formula & space group & system & theory & remark & result & experiment \\
\hline
bcc Fe & Im-3m & started as Fmmm & TPSS & - & D(E) averaged from about 0.2 eV below to about 0.2 eV above E$_F$ 1.002 states/eV per atom; average Fermi velocity 3.703 10⁵ m/s; electron spin polarization in an energy window around E$_F$ 16.75 %; maximum spin magnetic moment on a single atom 2.411 μ_B & ordered moment = 2.18 μB (for Fe, spin moment, 3d plus 4s, neutron diffraction) \\
HfTa2Nb2C5 & Imm2 & +1% biaxial strain in the (001) plane & PBE & - & D(E) averaged from about 0.2 eV below to about 0.2 eV above E$_F$ 0.302 states/eV per atom; energy relative to the unstrained structure 4.162 meV atom⁻¹; mean in-plane stress (negative in compression) 6.193 GPa & - \\
LaSSbZn & P4/nmm, no. 129 & -1.5% biaxial strain in the (100) plane & r²SCAN & - & D(E) averaged from about 0.2 eV below to about 0.2 eV above E$_F$ 0.096 states/eV per atom; energy relative to the unstrained structure 1.733 meV atom⁻¹; mean in-plane stress (negative in compression) -0.708 GPa & - \\
C$_2$Ge$_2$NbSi$_3$ & Amm2, no. 38 & at 10 GPa & PBEsol & - & D(E) averaged from about 0.2 eV below to about 0.2 eV above E$_F$ 0.316 states/eV per atom & - \\
L12 TiPt3 & Pm-3m & -1.2% biaxial strain in the (001) plane & AM05 & - & D(E) averaged from about 0.2 eV below to about 0.2 eV above E$_F$ 0.384 states/eV per atom; average Fermi velocity 2.798 10⁵ m/s; energy relative to the unstrained structure 5.659 meV atom⁻¹; mean in-plane stress (negative in compression) -5.232 GPa & - \\
As$_2$GaIn$_2$N & Imm2, no. 44 & - & SCAN & - & D(E) averaged from about 0.2 eV below to about 0.2 eV above E$_F$ 0.088 states/eV per atom & - \\
TiN & P63/mmc & on the lattice of MoN & PBEsol & - & D(E) averaged from about 0.2 eV below to about 0.2 eV above E$_F$ 0.517 states/eV per atom & - \\
TaNbAsP & Imm2 & - & PBEsol & doubtful: the k-mesh, or the interpolation on it, may be too coarse & D(E) averaged from about 0.2 eV below to about 0.2 eV above E$_F$ 0.152 states/eV per atom; average Fermi velocity 3.375 10⁵ m/s & - \\
Ge$_2$Pt$_5$RuSi & Pm, no. 6 & - & r²SCAN & - & D(E) averaged from about 0.2 eV below to about 0.2 eV above E$_F$ 0.507 states/eV per atom & - \\
C15 Mn$_2$Zr & Fd-3m, no. 227 & - & PBE & - & D(E) averaged from about 0.2 eV below to about 0.2 eV above E$_F$ 1.055 states/eV per atom; electron spin polarization in an energy window around E$_F$ 37.04 %; maximum spin magnetic moment on a single atom 0.839 μ_B & - \\
BCNd & I4mm, no. 107 & - & PBEsol & - & D(E) averaged from about 0.2 eV below to about 0.2 eV above E$_F$ 2.335 states/eV per atom; average Fermi velocity 0.808 10⁵ m/s; electron spin polarization in an energy window around E$_F$ 82.27 %; maximum spin magnetic moment on a single atom 2.775 μ_B & - \\
Sr2RuTaO6 & P4/mmm & +1.5% uniaxial strain along [110] & PBEsol & - & D(E) averaged from about 0.2 eV below to about 0.2 eV above E$_F$ 0.270 states/eV per atom; electron spin polarization in an energy window around E$_F$ -34.81 %; maximum spin magnetic moment on a single atom 0.596 μ_B; energy relative to the unstrained structure 1.764 meV atom⁻¹; stress along the uniaxial loading direction (positive for tension) 3.135 GPa & - \\
CSiTaW & R3m, no. 160 & on the lattice of TaNbCSi & PBE & - & D(E) averaged from about 0.2 eV below to about 0.2 eV above E$_F$ 0.740 states/eV per atom; average Fermi velocity 3.997 10⁵ m/s & - \\
ordered Zr$_{0.5}$Ti$_{0.5}$NbN$_2$ & R3m, no. 160 & -1% biaxial strain in the (0001) plane & optB88-vdW & - & D(E) averaged from about 0.2 eV below to about 0.2 eV above E$_F$ 0.415 states/eV per atom & - \\
Ag$_3$V & Pm-3m, no. 221 & +0.5% uniaxial strain along [111] & PBEsol & - & D(E) averaged from about 0.2 eV below to about 0.2 eV above E$_F$ 0.712 states/eV per atom; average Fermi velocity 3.337 10⁵ m/s; electron spin polarization in an energy window around E$_F$ 39.75 %; maximum spin magnetic moment on a single atom 2.987 μ_B & - \\
ordered W$_{0.5}$Mo$_{0.5}$C & P6$_3$/mmc, no. 194 & - & PBE & - & D(E) averaged from about 0.2 eV below to about 0.2 eV above E$_F$ 0.283 states/eV per atom & - \\
AlIn$_2$P$_2$Sb & P3m1, no. 156 & - & PBEsol & doubtful & D(E) averaged from about 0.2 eV below to about 0.2 eV above E$_F$ 0.044 states/eV per atom & - \\
ordered Hf$_{0.5}$Ti$_{0.5}$N & P4/mmm, no. 123 & - & PBEsol & - & D(E) averaged from about 0.2 eV below to about 0.2 eV above E$_F$ 0.416 states/eV per atom; average Fermi velocity 7.257 10⁵ m/s & - \\
Se$_2$Zn & P-3m1, no. 164 & - & revPBE+D3(BJ) & - & D(E) averaged from about 0.2 eV below to about 0.2 eV above E$_F$ 0.646 states/eV per atom; average Fermi velocity 6.906 10⁵ m/s; ΔE relative to the pyrite structure 219.8 meV atom⁻¹ & - \\
Ba2TiTaO6 & P4/mmm & -1% biaxial strain in the (100) plane & PBE & - & D(E) averaged from about 0.2 eV below to about 0.2 eV above E$_F$ 0.227 states/eV per atom; energy relative to the unstrained structure 3.020 meV atom⁻¹; mean in-plane stress (negative in compression) -3.549 GPa & - \\
ordered Hf$_{0.6}$Zr$_{0.2}$Ti$_{0.2}$N & Imm2, no. 44 & +1.5% biaxial strain in the (001) plane, other dimensions held & r²SCAN & - & D(E) averaged from about 0.2 eV below to about 0.2 eV above E$_F$ 0.340 states/eV per atom; energy relative to the unstrained structure 9.795 meV atom⁻¹; mean in-plane stress (negative in compression) 9.244 GPa & - \\
GaGeSbSe$_4$ & I-4m2, no. 119 & - & LDA & - & D(E) averaged from about 0.2 eV below to about 0.2 eV above E$_F$ 0.199 states/eV per atom & - \\
AsNb & P6$_3$mc, no. 186 & - & revTPSS & doubtful & D(E) averaged from about 0.2 eV below to about 0.2 eV above E$_F$ 0.623 states/eV per atom & - \\
BiCo$_4$In & P-6m2, no. 187 & at 6 GPa & PBEsol & - & D(E) averaged from about 0.2 eV below to about 0.2 eV above E$_F$ 1.599 states/eV per atom; electron spin polarization in an energy window around E$_F$ -55.79 %; maximum spin magnetic moment on a single atom 1.049 μ_B & - \\
ZrSiCSn & Pmm2 & - & PBE & - & D(E) averaged from about 0.2 eV below to about 0.2 eV above E$_F$ 0.698 states/eV per atom; average Fermi velocity 3.580 10⁵ m/s & - \\
Ni4Al3Pt & Im-3m & - & PBEsol & - & D(E) averaged from about 0.2 eV below to about 0.2 eV above E$_F$ 0.512 states/eV per atom; single-crystal elastic constant C11 195.4 GPa; single-crystal elastic constant C12 196.7 GPa; single-crystal elastic constant C44 152.7 GPa & - \\
AlNbRu$_2$ & P4/mmm, no. 123 & +4.5% shear strain between [110] and [001] & revPBE & - & D(E) averaged from about 0.2 eV below to about 0.2 eV above E$_F$ 0.327 states/eV per atom; average Fermi velocity 3.990 10⁵ m/s; energy relative to the unstrained structure 9.248 meV atom⁻¹; stress in shear 4.383 GPa & - \\
GeSiTaTi & Pmmm, no. 47 & +2% uniaxial strain along [100] & AM05 & - & D(E) averaged from about 0.2 eV below to about 0.2 eV above E$_F$ 0.503 states/eV per atom & - \\
AgCo$_4$Rh & P-6, no. 174 & - & PBE & - & D(E) averaged from about 0.2 eV below to about 0.2 eV above E$_F$ 0.835 states/eV per atom; electron spin polarization in an energy window around E$_F$ -68.45 %; maximum spin magnetic moment on a single atom 1.792 μ_B & - \\
RuNiGe4 & R-3m & - & vdW-DF-cx & - & D(E) averaged from about 0.2 eV below to about 0.2 eV above E$_F$ 0.485 states/eV per atom & - \\
As$_2$Cd$_4$Se & P-6m2, no. 187 & - & r²SCAN & - & D(E) averaged from about 0.2 eV below to about 0.2 eV above E$_F$ 0.067 states/eV per atom & - \\
Al$_2$CrFeGe$_2$ & P-4m2, no. 115 & - & PBEsol & - & D(E) averaged from about 0.2 eV below to about 0.2 eV above E$_F$ 0.443 states/eV per atom; electron spin polarization in an energy window around E$_F$ -26.25 %; maximum spin magnetic moment on a single atom 1.805 μ_B & - \\